DFT results

C₂H₅(ads) on Rh(111) (1.9 CH3C5H4/nm² preadsorbed) (in-plane cell area 1.57 nm²) was studied in r2SCAN+rVV10//rev-vdW-DF2 (remark: the same calculation in rev-vdW-DF2 missed its lab check on clean surfaces; the slab's lower magnetic state isn't used; the clean surface's cell may differ in width), where its change in E_ads with respect to the pristine surface (positive = less strongly bound) equals 0.09 eV.
Within rev-vdW-DF2, IrCl(CO)3 adsorbed on Si-terminated IrSi(011) (axes b < a < c) precovered with 3.8 N(CH3)2 per nm² (in-plane cell area 1.57 nm²) (remark: this method missed its lab check on clean surfaces; it may split as it lands; an adsorbed state may be short-lived; it binds differently on the clean surface) is found to have a change in E_ads with respect to the pristine surface (positive = less strongly bound) of 0.67 eV.
Within rev-vdW-DF2, H2O adsorbed on Ru(0001) precovered with 2.5 acac per nm² (1.59 nm² cell, acac: acetylacetonate) (remark: this method missed its lab check on clean surfaces; the clean surface's cell may differ in width) is found to have a change in E_ads with respect to the pristine surface (positive = less strongly bound) of -0.70 eV.
Ni(CH2CHCH2)Cp adsorbed on Al/Ni-terminated NiAl(110) precovered with 12.8 Al per nm² (in-plane cell area 0.94 nm²) was studied in optB88-vdW//rev-vdW-DF2 (remark: the same calculation in rev-vdW-DF2 missed its lab check on clean surfaces; it binds differently on the clean surface), where its change in E_ads with respect to the pristine surface (positive = less strongly bound) equals -1.41 eV.
(CH3)3CNH2 adsorbed on Mo(110) precovered with 2.3 (EtCp) per nm² (1.75 nm² cell) was studied in rev-vdW-DF2 (remark: this method missed its lab check on clean surfaces; the clean surface's cell may differ in width), where its change in E_ads with respect to the pristine surface (positive = less strongly bound) equals 0.60 eV.
Within rev-vdW-DF2, SiH2Cl2 adsorbed on Si-terminated CoSi2(111) precovered with 2.7 Me-amd per nm² (1.49 nm² cell, Me-amd: N,N'-dimethylacetamidinate) (remark: this method missed its lab check on clean surfaces; the layer has a lower arrangement that the search missed; the clean surface's cell may differ in width) is found to have a change in E_ads with respect to the pristine surface (positive = less strongly bound) of -0.41 eV.
Ir(CH₂CHCH₂)₃ on O-precovered Ir(211) (7.7 O/nm²) (in-plane cell area 1.82 nm²) was studied in optB88-vdW//rev-vdW-DF2 (remark: the same calculation in rev-vdW-DF2 missed its lab check on clean surfaces; it binds differently on the clean surface), where its change in E_ads with respect to the pristine surface (positive = less strongly bound) equals 2.95 eV.
a SiH₃SiHSiH₃ adsorbate on Si-terminated NbSi₂(101̄2) bearing 16.3 F atoms nm⁻² (in-plane cell area 1.53 nm²) was studied in optB88-vdW//rev-vdW-DF2 (remark: the same calculation in rev-vdW-DF2 missed its lab check on clean surfaces; the surface itself rearranges; the layer rearranges into a lower form than its reference; an adsorbed state may be short-lived; the layer has a lower arrangement that the search missed; may include a further rebuilding of the surface), where its change in E_ads with respect to the pristine surface (positive = less strongly bound) equals 0.68 eV.
SiH2I adsorbed on Si-terminated Mo3Si(110) precovered with 5.9 I per nm² (1.35 nm² cell) was studied in r2SCAN+rVV10//rev-vdW-DF2 (remark: the same calculation in rev-vdW-DF2 missed its lab check on clean surfaces; an adsorbed state may be short-lived), where its change in E_ads with respect to the pristine surface (positive = less strongly bound) equals 1.65 eV.
Within rev-vdW-DF2, TiI₄ on the CH₃CH(CH₂)CH₃-modified Al₃Ti(110) slab (aluminum termination, initial CH₃CH(CH₂)CH₃ surface density 3.6 per nm²) (in-plane cell area 1.4 nm²) (remark: this method missed its lab check on clean surfaces; it may split as it lands; it binds differently on the clean surface) is found to have a change in E_ads with respect to the pristine surface (positive = less strongly bound) of 1.64 eV.
Within RPBE//rev-vdW-DF2, adsorbed SiHI₂ on the Si-terminated (111) surface of C54-phase TiSi₂ at a CH₃ precoverage of 10.3 nm⁻² (in-plane cell area 1.36 nm²) (remark: the same calculation in rev-vdW-DF2 missed its lab check on clean surfaces; the surface itself rearranges; includes a transfer of charge that depends on the cell, and is probably overstated; the layer has a lower arrangement that the search missed; may include a further rebuilding of the surface; it binds differently on the clean surface) is found to have a change in E_ads with respect to the pristine surface (positive = less strongly bound) of 1.56 eV.
WF₆ on Si-terminated tetragonal WSi₂(112) with 4.8 CH₃ nm⁻² preadsorbed (in-plane cell area 1.24 nm²) was studied in rev-vdW-DF2 (remark: this method missed its lab check on clean surfaces; it binds differently on the clean surface), where its change in E_ads with respect to the pristine surface (positive = less strongly bound) equals 0.49 eV.
SiH₂I* on Co/Si-terminated CoSi(100) bearing 3.2 pre-adsorbed N,N′-dimethylacetamidinate (Me-amd) ligands per nm² (1.56 nm² cell, Me-amd: N,N'-dimethylacetamidinate) was studied in rev-vdW-DF2 (remark: this method missed its lab check on clean surfaces; the layer has a lower arrangement that the search missed; the clean surface's cell may differ in width), where its change in E_ads with respect to the pristine surface (positive = less strongly bound) equals 1.20 eV.
SiH2Cl2 adsorbed on Si-terminated MnP-type RhSi(011) (axes b < a < c) precovered with 4.4 CH2CHCH2 per nm² (in-plane cell area 1.58 nm²) was studied in r2SCAN+rVV10//rev-vdW-DF2 (remark: the same calculation in rev-vdW-DF2 missed its lab check on clean surfaces; an adsorbed state may be short-lived), where its change in E_ads with respect to the pristine surface (positive = less strongly bound) equals 0.14 eV.
CO2 adsorbed on Al-terminated RuAl(100) precovered with 11.2 CO per nm² (1.07 nm² cell) was studied in rev-vdW-DF2 (remark: this method missed its lab check on clean surfaces; an adsorbed state may be short-lived; it binds differently on the clean surface), where its change in E_ads with respect to the pristine surface (positive = less strongly bound) equals 1.55 eV.
Si₂H₆ on Ni/Si-terminated NiSi(111) with 8.6 preadsorbed CO per nm² (in-plane cell area 1.16 nm²) was studied in r2SCAN+rVV10//rev-vdW-DF2 (remark: the same calculation in rev-vdW-DF2 missed its lab check on clean surfaces; the surface itself rearranges; an adsorbed state may be short-lived; it binds differently on the clean surface), where its change in E_ads with respect to the pristine surface (positive = less strongly bound) equals 0.25 eV.
Within r2SCAN+rVV10//rev-vdW-DF2, SiH₃N(CH₃)₂ on Si-terminated tetragonal MoSi₂(112) with 1.8 C₆H₆ nm⁻² preadsorbed (in-plane cell area 1.65 nm²) (remark: the same calculation in rev-vdW-DF2 missed its lab check on clean surfaces; an adsorbed state may be short-lived; the clean surface's cell may differ in width) is found to have a change in E_ads with respect to the pristine surface (positive = less strongly bound) of 0.51 eV.
Al(C₂H₅)₃ on γ-TiAl(110), Al-terminated, precovered with F (17.5 nm⁻²) (in-plane cell area 1.37 nm²) was studied in r2SCAN+rVV10//rev-vdW-DF2 (remark: the same calculation in rev-vdW-DF2 missed its lab check on clean surfaces; the surface itself rearranges; an adsorbed state may be short-lived; it may split as it lands; the layer has a lower arrangement that the search missed; the search may have missed a lower arrangement of the layer; may include a further rebuilding of the surface; the slab's lower magnetic state isn't used; it binds differently on the clean surface), where its change in E_ads with respect to the pristine surface (positive = less strongly bound) equals 0.27 eV.
AlH(CH3)2 adsorbed on Al/Sc-terminated Al3Sc(111) precovered with 2.5 acac per nm² (2.03 nm² cell, acac: acetylacetonate) was studied in RPBE//rev-vdW-DF2 (remark: the same calculation in rev-vdW-DF2 missed its lab check on clean surfaces; an adsorbed state may be short-lived; the clean surface's cell may differ in width), where its change in E_ads with respect to the pristine surface (positive = less strongly bound) equals 0.24 eV.